A (10-10)-oriented film of CaZnPb (about 12 Å thick, with mercury in place of the outermost zinc) was studied in mBEEF, where its DOS within ~0.2 eV of E$_F$ equals 0.499 states/eV per atom.

Within r²SCAN+SOC, the (100) surface of NbWMo3 (space group I4mm) (7.9 Å film) is found to have a DOS within ~0.2 eV of E$_F$ of 0.911 states/eV per atom.

Within OFR2, a (1 0 0)-oriented surface of tetragonal Nb$_2$Ni (space group I4/mcm) (12.3 Å thick) is found to have a DOS within ~0.2 eV of E$_F$ of 1.183 states/eV per atom.

A (1 1 0)-oriented surface of tetragonal Ca$_3$Mg$_2$Ag (space group P4/mmm) (5.2 Å thick) was studied in MGGAC, where its DOS within ~0.2 eV of E$_F$ equals 0.647 states/eV per atom.

Within GGA-PBEsol, a (1 1 0)-oriented surface of tetragonal Fe$_4$Pt$_5$ (space group I4/mmm) (5.7 Å thick) is found to have a DOS within ~0.2 eV of E$_F$ of 1.009 states/eV per atom, a spin polarization near E$_F$ of -55.23 % and a maximum local spin moment of 3.172 μB.

tetragonal Y$_4$RuPt$_3$ (space group P4/mmm) was studied in r²SCAN, where its DOS within ~0.2 eV of E$_F$ equals 0.396 states/eV per atom.

tetragonal MgLaRhSi$_2$ (space group I-4m2) was studied in GGA-PBEsol, where its DOS within ~0.2 eV of E$_F$ equals 0.420 states/eV per atom, its Hill shear modulus equals 63.82 GPa, its modulus of elasticity (Hill average) equals 160.9 GPa, its elastic modulus C$_{11}$ equals 167.4 GPa, its elastic modulus C$_{12}$ equals 86.05 GPa and its elastic modulus C$_{13}$ equals 76.88 GPa.

Within r²SCAN, rhombohedral BaRh$_2$Zn (space group R3m) is found to have a DOS within ~0.2 eV of E$_F$ of 0.946 states/eV per atom and a mean carrier speed at the Fermi energy of 2.039 10⁵ m/s.